Calculated properties

DFT (PBEsol) run on tetragonal Na₂TaNbO₆ in P4/mmm, -3% [100] uniaxial strain finished: energy relative to the unstrained cell = 17.15 meV/atom, uniaxial stress, positive in tension = -15.29 GPa
revPBE run on rutile tungsten dioxide in P4₂/mnm finished: density of states within about 0.2 eV of the Fermi level = 0.308 states/eV per atom
DFT (PBEsol) run on trigonal V₂NbN₃ in P3̄m1 finished: volume = 9.1 Å³ per atom
GLLB-SC run on tetragonal SnZnO₂ in P4mm, at 1.5 GPa (remark: doubtful) finished: hole mass (harmonic mean over directions) = 0.697 m_e
HSE06 hybrid DFT run on CuPt-ordered In₀.₅Ga₀.₅As in R3m finished: computed smallest direct gap = 0.200 eV [observed: In0.5Ga0.5As (alloy, F-43m): band gap = 0.72 eV (polycrystal, 300 K, direct, n = 5e16 to 2.5e18 cm-3, photoconductivity)]
PET-OMat-S (machine-learned potential) run on WTe₂ (tungsten ditelluride), sheet finished: mean in-plane Young's modulus of the sheet = 79.80 N/m
PET-OMat-S (machine-learned potential) run on hexagonal Ru₁₁Ni in P6̄m2 finished: lowest optical phonon at the zone centre (negative if imaginary) = 41.69 cm⁻¹
Stillinger-Weber (force field) run on Cd3ZnS3Se in R3m, +2.4% biaxial strain in the (10-10) plane finished: lowest optical phonon at the zone centre (negative if imaginary) = 116.4 cm⁻¹
EAM (force field) run on tetragonal TiCo₂Ta in P4/mmm (remark: not the ground state) finished: elastic constant C11 = 259.1 GPa, elastic constant C12 = 45.55 GPa, elastic constant C13 = 143.5 GPa, elastic constant C33 = 204.6 GPa, elastic constant C44 = 82.36 GPa
HSE06@PBE run on wurtzite aluminum nitride in P6₃mc, +2% uniaxial deformation along [112̄0], cell otherwise fixed finished: computed band gap = 5.15 eV [observed: unstrained AlN (P63mc): band gap = 6.3 eV (direct)]
DFT (PBEsol) run on trigonal Al₂GaP₂As in P3m1 finished: volume = 21.5 Å³ per atom
GLLB-SC run on monoclinic Ag₂Al₂SeS₃ in C2, +1.5% isotropic strain within the (001) plane finished: computed smallest direct gap = 3.285 eV
revPBE run on tetragonal PbSiGe₂ in P4̄m2, -3% [110] uniaxial strain finished: density of states within about 0.4 eV of the Fermi level = 0.125 states/eV per atom
r2SCAN+rVV10 run on monoclinic ordered SnSe₁.₂₅Te₀.₇₅ in Cm (remark: doubtful: it includes the strain energy of another functional's geometry) finished: energy of formation = -0.14 eV per atom
WC run on cubic cesium manganese fluoride in Pm3̄m finished: net moment = 0.00 μB per atom
DFT (PBEsol) run on cubic Mo₆TiPt in Pm3̄ (remark: doubtful) finished: density of states within about 0.2 eV of the Fermi level = 0.487 states/eV per atom